Computed values

Within r2SCAN+rVV10, Tm-substituted polar orthorhombic Hf₀.₅Zr₀.₅O₂ with Tm on 6.25% of cation sites and 1.56% of the O sites vacant to compensate it (zero stress, one Hf₁₅Zr₁₅Tm₂O₆₃ special quasirandom structure (SQS)) (remark: not checked against measurements) is found to have a tr(ε∞)/3 of 4.82. Within r2SCAN+rVV10, polar orthorhombic (Pca21) ZrO₂ with Sr on 3.12% of the cation sites and Nb on 6.25% of the cation sites (zero stress, one Zr₂₉Nb₂SrO₆₄ special quasirandom structure (SQS)) (remark: not checked against measurements) is found to have a tr(ε∞)/3 of 5.12. Within PBEsol, tetragonal (P42/nmc) ZrO2 with V on 6.25% of the cation sites and N on 3.12% of the anion sites (stress-free, one quasi-random Zr30V2O62N2 cell) (remark: not checked against measurements) is found to have a tr(ε∞)/3 of 5.81. Within r²SCAN, tetragonal (P42/nmc) Hf0.75Zr0.25O2 with Ca on 6.25% of the cation sites and compensating vacancies on 3.12% of the O sites (stress-free, one quasi-random Hf23Zr7Ca2O62 cell) (remark: not checked against measurements; the tetragonal cell is distorted, and is tetragonal only on average) is found to have a tr(ε∞)/3 of 4.68. m-phase Hf₀.₅Zr₀.₅O₂ (P21/c) containing lanthanum at 3.12% and phosphorus at 3.12% of all cations (zero stress, one Hf₁₅Zr₁₅LaPO₆₄ special quasirandom structure (SQS)) was studied in r2SCAN+rVV10 (remark: not checked against measurements), where its tr(ε∞)/3 equals 4.65. Within r²SCAN, Sc,Cl-codoped polar orthorhombic ZrO₂ (Pca2₁) with Sc on 6.25% of cation sites and Cl on 3.12% of anion sites (zero stress, one Zr₃₀Sc₂O₆₂Cl₂ special quasirandom structure (SQS)) (remark: not checked against measurements) is found to have a tr(ε∞)/3 of 5.06. m-phase Hf₀.₅Zr₀.₅O₂ (P21/c) containing strontium at 3.12% and tantalum at 6.25% of all cations (zero stress, one Zr₁₅Hf₁₄Ta₂SrO₆₄ special quasirandom structure (SQS)) was studied in PBEsol (remark: not checked against measurements), where its tr(ε∞)/3 equals 5.17. polar orthorhombic (Pca21) ZrO₂ with Sr on 6.25% of the cation sites and W on 6.25% of the cation sites (zero stress, one Zr₂₈Sr₂W₂O₆₄ special quasirandom structure (SQS)) was studied in HSE06 (remark: not checked against measurements), where its tr(ε∞)/3 equals 4.65. Within r2SCAN+rVV10, polar orthorhombic (Pca21) HfO₂ with Sc on 6.25% of the cation sites and P on 6.25% of the cation sites (zero stress, one Hf₂₈Sc₂P₂O₆₄ special quasirandom structure (SQS)) (remark: not checked against measurements) is found to have a tr(ε∞)/3 of 4.60. HfO₂, tetragonal, S.G. P42/nmc, cation sites 6.25% Si and 6.25% Sn (zero stress, one Hf₂₈Si₂Sn₂O₆₄ special quasirandom structure (SQS)) was studied in r²SCAN (remark: not checked against measurements; the tetragonal cell is distorted, and is tetragonal only on average), where its tr(ε∞)/3 equals 4.54. tetragonal (P42/nmc) HfO2 with Al on 12.5% of the cation sites and W on 6.25% of the cation sites (stress-free, one quasi-random Hf26Al4W2O64 cell) was studied in r²SCAN (remark: not checked against measurements; the tetragonal cell is distorted, and is tetragonal only on average), where its tr(ε∞)/3 equals 4.63. m-phase ZrO₂ (P21/c) containing calcium at 6.25% and tantalum at 12.5% of all cations (zero stress, one Zr₂₆Ta₄Ca₂O₆₄ special quasirandom structure (SQS)) was studied in PBEsol (remark: not checked against measurements), where its tr(ε∞)/3 equals 5.31. polar orthorhombic (Pca21) Hf0.75Zr0.25O2 with Mg on 3.12% of the cation sites and compensating vacancies on 1.56% of the O sites (stress-free, one quasi-random Hf23Zr8MgO63 cell) was studied in PBEsol (remark: not checked against measurements), where its tr(ε∞)/3 equals 5.15. Within LDA, polar orthorhombic (Pca21) Hf₀.₇₅Zr₀.₂₅O₂ with Ge on 6.25% of the cation sites (zero stress, one Hf₂₃Zr₇Ge₂O₆₄ special quasirandom structure (SQS)) (remark: not checked against measurements) is found to have a tr(ε∞)/3 of 5.20. tetragonal (P42/nmc) Hf0.5Zr0.5O2 with La on 6.25% of the cation sites and Ta on 6.25% of the cation sites (clamped to the polar phase's (001) plane at +2% biaxial strain, in its own lowest orientation, one quasi-random Hf14Zr14La2Ta2O64 cell) was studied in LDA (remark: not checked against measurements; the tetragonal cell is distorted, and is tetragonal only on average), where its tr(ε∞)/3 equals 5.09.